{"compound": "isolated neutral Si–Sc atom pair", "system": "lowest electronic state found, spin-unrestricted", "method": "scalar-relativistic r2SCAN", "mean-square total spin ⟨S²⟩ at a distance of 1 Å": 0.80, "mean-square total spin ⟨S²⟩ at a distance of 1.1 Å": 0.76, "mean-square total spin ⟨S²⟩ at a distance of 1.2 Å": 0.76, "mean-square total spin ⟨S²⟩ at a distance of 1.3 Å": 0.75, "mean-square total spin ⟨S²⟩ at a distance of 1.4 Å": 0.75, "mean-square total spin ⟨S²⟩ at a distance of 1.5 Å": 0.75}
{"compound": "antipolar orthorhombic (Pbca) ZrO2 with La on 6.25% of the cation sites and compensating vacancies on 1.56% of the O sites, with the dopants filling adjacent cation planes in turn, normal to the polar phase's c axis", "system": "stress-free, Zr30La2O63 cell", "method": "LDA", "remark": "not checked against measurements", "total energy difference with respect to the polar Pca2_1 polymorph [meV per formula unit]": -12.4}
{"compound": "fourth transition state in the aqueous cleavage of the Si-Ge bond of SiHF2-GeH3 (a cluster model of SiGe) by F⁻", "system": "3 further explicit waters, etchant at 1 mol/L, associative path; at this point: 2 H transfers", "method": "B3LYP-D4/C-PCM", "distance between the central Si and the leaving Ge [Å]": 5.032, "magnitude of the imaginary vibrational frequency [cm^-1]": 523}
{"compound": "amorphous 1:1:4 indium-gallium-zinc oxide", "system": "Ga atom (bonded to 4 O; 3.89 Å from the defect) at interstitial H (charge -1; as a hydroxyl; nearest metals Zn at 2.2 Å, Zn at 2.3 Å, In at 2.5 Å, Zn at 2.7 Å and Zn at 2.9 Å)", "method": "r²SCAN", "remark": "not checked against measurements; a learned potential made the glass; metals trap two of the electrons, and in HSE06 such forms are almost never as stable as charge +1; includes a lasting rearrangement of the glass; without the cell's charged background, about 0.2 eV higher per unit of positive charge; with the core hole its sign may differ", "Ga 1s binding energy shift in the initial-state approximation, relative to the Ga mean in the pristine film [eV]": 0.11, "initial-state chemical shift of the Ga 1s XPS binding energy from the same atom's defect-free value [eV]": -0.02}